Calculated properties

compound & space group & case & functional & remark & result \\
\hline
TiHfS$_{4}$ & Pc & - & hybrid DFT (HSE06) & - & calculated widest DOS gap near the Fermi level E$_{F}$ 1.363 eV; calculated energy gap between occupied and unoccupied states 1.363 eV \\
Bi3SbAs2Se3Te6 & - & sheet & DFT (r2SCAN) & doubtful & ionization potential 5.65 eV \\
Mo$_{2}$WNbS$_{8}$ & P3m1 & neutral S vacancy (site 6 of 8), 36-atom cell, chemical potentials of the pure elements & DFT-LDA & doubtful: it includes the strain energy of another functional's geometry & E$_{f}$ 3.43 eV \\
CdI2-type MgI2 & P-3m1 & sheet, 2 layers & r²SCAN+D3(BJ) & - & hole conductivity effective mass (directional harmonic mean) 0.710 m0 \\